DFT results

Q: What does WC give for ScBi2O4Br [P4/mmm]?
A: The theoretical smallest direct gap is 1.793 eV.

Task: estimate the r²SCANh result for Hg2ZnSSe2 [#36].
Answer: theoretical band gap 0.80 eV

Task: estimate the r²SCAN result for ThCaRb2O4 [#10] (+2.4% biaxial strain parallel to (010)).
Answer: lowest optical phonon frequency at Γ (imaginary shown as negative) 40.10 cm^-1, relative permittivity εr (electronic contribution, averaged over directions) 3.297 and direction-averaged n(0) 1.816

Task: estimate the HSE result for Bi2CaSrLi2 [#164].
Answer: average volume per atom 27.6 Å³ per atom

Q: What does GGA-PBEsol give for GaMn2Ti [#225] (remark: doubtful; without LO-TO splitting)?
A: The highest optical phonon frequency at Γ is 293 cm^-1.

Task: estimate the r²SCAN+rVV10+SOC result for TaCs2SI5 [#107].
Answer: average volume per atom 40.3 Å³ per atom

Task: estimate the MN15-L result for Ag4HF3 [#221].
Answer: direction-averaged hole mass mh (harmonic mean) 0.669 m0

Task: estimate the PET-OMat-S+D3(BJ) (machine-learned potential) result for CdCu2GeTe4 [#121] (-1.6% uniaxial strain parallel to [001]).
Answer: average volume per atom 28.1 Å³ per atom

Q: What does HSE give for BiNiHf [#216] (-1.5% biaxial strain parallel to (110))?
A: The D(E) averaged from about 0.2 eV below to about 0.2 eV above EF is 0.431 states/eV per atom, the ⟨vF⟩ is 6.444 10⁵ m/s, the strain energy Es is 4.695 meV atom⁻¹ and the mean in-plane stress σ∥ (positive = tensile) is -2.709 GPa.

Task: estimate the optB88-vdW result for Pt2HfSe4Te2 [#164] (remark: doubtful: it includes the strain energy of another functional's geometry).
Answer: enthalpy of formation -0.68 eV atom⁻¹

Task: estimate the LAK result for NbAlPb2O6 [#225].
Answer: enthalpy of formation -2.43 eV atom⁻¹

Task: estimate the HISS result for Au2Hf [#191].
Answer: average volume per atom 18.3 Å³ per atom